Calculated properties

Within r2SCAN meta-GGA, Na3Cr3TaS8 (C2/m) is found to have a magnetic polarization J of 0.041 T and a spin polarization P at the Fermi energy of 99 %.

K2U2VSe6 (#12) was studied in r2SCAN+rVV10, where its magnetic polarization J equals 0.25 T.

La2MnGaO6 (P21/c) was studied in r2SCAN+U, where its magnetic polarization J equals 0.39 T.

Within r2SCAN meta-GGA, Ti3Ir2Au (P4/mmm) is found to have a magnetic polarization J of 0.20 T and a spin polarization P at the Fermi energy of 4 %.

Within r2SCAN meta-GGA, KLiPuS3 (#63) is found to have a magnetic polarization J of 0.32 T.

RbCeSeS (#160) was studied in r2SCAN+rVV10, where its magnetic polarization J equals 0.093 T.

Within r2SCAN+U, NaEuCu2F8 (#97) is found to have a magnetic polarization J of 0.62 T.

Zn2V3O8 (#186) was studied in r2SCAN+U, where its magnetic polarization J equals 0.26 T.